Simulation summary

When Li4SrAs2 (R-3m) is calculated with r²SCAN, the a is 4.401 angstrom and the cell length c is 24.05 angstrom. When RhCu8 (I4/mmm) is calculated with r²SCAN, the a is 7.628 angstrom and the cell length c is 3.635 angstrom. We ran r²SCAN on the Cl(Se) defect (next to 1 In and 2 Sb) in Ba2InSbSe5 (P2_1) (1 out of 20) (remark: doubtful: the cells may differ in a second way, such as a distortion that only some of them made, so their differences needn't come from the stated change) and found that its a is 4.438 angstrom, its unit-cell parameter b is 13.08 angstrom, its cell length c is 9.854 angstrom, its average bond length at the dopant site (3 nearest neighbors) is 3.100 angstrom and its lattice volume change on a per-atom basis is 1.160 %. When the Mo(V) defect in Sc3VO7 (C222_1) (1 out of 4) is calculated with r²SCAN, the a is 7.147 angstrom, the unit-cell parameter b is 9.834 angstrom, the cell length c is 6.933 angstrom, the average bond length at the dopant site (6 nearest neighbors) is 1.893 angstrom and the lattice volume change on a per-atom basis is 1.440 %. We ran r²SCAN on Ta3NbC2N2 (Pmm2) and found that its a is 2.872 angstrom, its unit-cell parameter b is 2.994 angstrom, its cell length c is 10.36 angstrom, its volumetric mass density is 12.82 g/cc, its avg. NN distance rNN is 2.231 angstrom and its mean Nb–neighbor distance (6 nearest neighbors) is 2.263 angstrom. When MnN4H8Cl2 (C2/m) is calculated with HSE, the a is 9.103 angstrom, the unit-cell parameter b is 8.293 angstrom and the cell length c is 4.307 angstrom. When the P(S) defect (site 1 of 3) in a sheet of InAlS3 (1 out of 24) is calculated with r²SCAN, the a is 3.774 angstrom, the unit-cell parameter b is 6.201 angstrom, the vertical distance between the top and bottom atoms is 7.194 angstrom, the mean shortest interatomic distance from the doping site is 2.320 angstrom and the ΔA_atom/A_atom is 0.751 %. We ran r²SCAN on Y3Cu2Ag (P4/mmm) and found that its a is 3.515 angstrom, its cell length c is 10.58 angstrom, its volumetric mass density is 6.375 g/cc, its avg. NN distance rNN is 3.025 angstrom and its mean Ag–neighbor distance (8 nearest neighbors) is 3.121 angstrom. We ran r²SCAN on Ti8Zn (I4/mmm) and found that its a is 8.725 angstrom, its cell length c is 3.988 angstrom, its volumetric mass density is 4.905 g/cc, its avg. NN distance rNN is 2.857 angstrom and its shortest interatomic contact is 2.853 angstrom. When the Cd(Ta) defect in C15 TaV2 (1 out of 8) is calculated with r²SCAN, the a is 7.123 angstrom, the average bond length at the dopant site (16 nearest neighbors) is 3.047 angstrom and the lattice volume change on a per-atom basis is 0.909 %. When Ga substituting for Al (site 4 of 4) in Pt3Ni4Al7 (P4/mmm) (14.3% Ga) is calculated with r²SCAN, the a is 2.952 angstrom, the cell length c is 20.74 angstrom, the average bond length at the dopant site (14 nearest neighbors) is 2.674 angstrom and the lattice volume change on a per-atom basis is 0.170 %. When TaWS4 (R3m) is calculated with r²SCAN+D3(BJ), the a is 3.245 angstrom and the cell length c is 36.58 angstrom.